crystal & symmetry & case & functional & remark & result \\
\hline
orthorhombic HfO2 & Pca21 & Y substitutional on Hf, total magnetic moment 1 μB for q = 0 and 0 μB for q = -1 & HISS & the same atoms are lower as another defect; the carrier changes its orbital on the way; such barriers missed their lab check, and real ones can be far lower & Marcus activation energy for hole capture by the defect in charge state -1 0.02 eV \\
Si & - & Pt on a lattice site next to a H interstitial defect, total magnetic moment 1 μB for q = 0 and 0 μB for q = -1 & HISS & the spin is unsure; the carrier changes its orbital on the way; such barriers missed their lab check, and real ones can be far lower & Marcus activation energy for hole capture by the defect in charge state -1 0.73 eV \\
α-quartz SiO2 & P3221 & P substitutional on O, μ_tot(q = +2) = 1 μB, μ_tot(q = +1) = 2 μB, q = +2 in a metastable atomic configuration & DD-r²SCAN & it has rearranged away from the named sites; the spin is unsure; one vibration describes it poorly; such barriers missed their lab check, and real ones can be far lower & electron capture barrier from Marcus theory (initial charge state +2) 1.77 eV; ΔEb for hole capture, q = +1 (classical, from potential energy curves along the configuration coordinate) 0.07 eV; Marcus activation energy for hole capture by the defect in charge state +1 0.00 eV \\
β-Si3N4 & P63/m & C on Si's site next to interstitial H, net spin 0 μB at charge +1 and 1 μB at charge 0 & DD-r²SCAN & one charge is never the lowest (negative U); one vibration describes it poorly; such barriers missed their lab check, and real ones can be far lower & electron capture barrier from Marcus theory (initial charge state +1) 1.17 eV; ΔEb for hole capture, q = 0 (classical, from potential energy curves along the configuration coordinate) 1.93 eV; Marcus activation energy for hole capture by the defect in charge state 0 0.99 eV \\
diamond-cubic Ge & Fd-3m & vacancy of Ge next to interstitial H, net spin 1 μB at charge -2 and 0 μB at charge -3 & HSE06 & less sure for a partly filled level; other motions may carry the capture; such barriers missed their lab check, and real ones can be far lower & Marcus activation energy for hole capture by the defect in charge state -3 1.38 eV \\
4H-SiC & P63mc & B substitutional on Si next to a Si-site vacancy, hexagonal–hexagonal Si site pair, spin magnetic moment 3 μB at charge -2 and 2 μB at charge -3, in a higher-lying local minimum at charge -3 & DD-r²SCAN & the spin is unsure; the pair isn't bound at some charges; such barriers missed their lab check, and real ones can be far lower & electron capture barrier from Marcus theory (initial charge state -2) 0.04 eV \\
monoclinic InGaZnO4 & P2/m & Zn on the Ga site next to a H interstitial defect, ordered cation arrangement, net magnetization 1 μB (q = +1), 0 μB (q = 0) & HISS & from an extrapolated curve; such barriers missed their lab check, and real ones can be far lower & electron capture barrier from Marcus theory (initial charge state +1) 0.97 eV; ΔEb for hole capture, q = 0 (classical, from potential energy curves along the configuration coordinate) 0.06 eV; Marcus activation energy for hole capture by the defect in charge state 0 0.07 eV \\
GaN & - & Sc substitutional on Ga next to a N-site vacancy, μ_tot(q = +3) = 0 μB, μ_tot(q = +2) = 1 μB, q = +3 in a metastable atomic configuration & DD-r²SCAN & the pair isn't bound at some charges; such barriers missed their lab check, and real ones can be far lower & electron capture barrier from Marcus theory (initial charge state +3) 2.31 eV; ΔEb for hole capture, q = +2 (classical, from potential energy curves along the configuration coordinate) 0.05 eV; Marcus activation energy for hole capture by the defect in charge state +2 0.05 eV \\
zincblende Si0.5Ge0.5 & - & Pd substitutional on Si, chemically ordered alloy, total spin moment of 1 μ_B in the +1 charge state and 0 μ_B in the 0 charge state & DD-r²SCAN & the same atoms are lower as another defect; the spin is unsure; such barriers missed their lab check, and real ones can be far lower & electron capture barrier from Marcus theory (initial charge state +1) 1.19 eV; Marcus activation energy for hole capture by the defect in charge state 0 0.04 eV \\
AlN & - & C interstitial defect, μ_tot(q = +2) = 0 μB, μ_tot(q = +1) = 1 μB, q = +2 in a metastable atomic configuration & r2SCAN & other motions may carry the capture; the carrier changes its orbital on the way; one vibration describes it poorly; such barriers missed their lab check, and real ones can be far lower & electron capture barrier from Marcus theory (initial charge state +2) 0.87 eV \\
corundum (Al2O3) & - & Fe substitutional on Al, μ_tot(q = +1) = 4 μB, μ_tot(q = 0) = 5 μB, q = +1 in a metastable atomic configuration & DD-r²SCAN & such barriers missed their lab check, and real ones can be far lower & Marcus activation energy for hole capture by the defect in charge state 0 0.01 eV \\
β-Ga2O3 & C2/m & vacancy of O, on the O site with 3 Ga neighbours at a mean 1.91 Å, net spin 0 μB at charge +2 and 1 μB at charge +1, in a metastable form at charge +2 & HISS & one charge is never the lowest (negative U); one vibration describes it poorly; the host also self-traps holes; from an extrapolated curve; such barriers missed their lab check, and real ones can be far lower & Marcus activation energy for hole capture by the defect in charge state +1 0.42 eV \\